DFT results

formula  space group  system  functional  result
Ga4Al4N7P  Cm  +2.4% (010) biaxial strain, out-of-plane dimension fixed  MACE-MPA-0+D3(BJ) (machine-learned potential)  energy relative to the unstrained cell 14.86 meV/atom; mean in-plane stress, positive in tension 7.918 GPa
tetragonal SrSnO3  I4/mcm  +1.5% axial strain in the [001] direction  PET-OMat-S (machine-learned potential)  energy relative to the unstrained cell 1.989 meV/atom; uniaxial stress, positive in tension 3.045 GPa
In2Al3As5  C2  ε_biax = -1% in the (001) plane  SevenNet-l3i5+D3(BJ) (machine-learned potential)  energy relative to the unstrained cell 1.509 meV/atom; mean in-plane stress, positive in tension -0.959 GPa
InAlSb2  Pmn2_1  ε_biax = -0.75% in the (100) plane  DFT-PBE  energy relative to the unstrained cell 0.996 meV/atom; mean in-plane stress, positive in tension -0.644 GPa